ωB97M-V//ωB97X-D3(BJ) gives gaseous CHF2Cl (name: chlorodifluoromethane) a Cl 3p share of the extra electron's orbital in the fragmented anion of 79 %, a C 2p share of the extra electron's orbital in the fragmented anion of 13 %, a F 2p share of the extra electron's orbital in the fragmented anion of 5 % and a root-mean-square radius of the extra electron's orbital in the fragmented anion of 1.9 Å.